First-principles data

CoCuO3(11-20) surface (R-3), t_film = 9.7 Å by DFT-PBEsol (remark: doubtful) -> net spin moment 0.04 μ_B/atom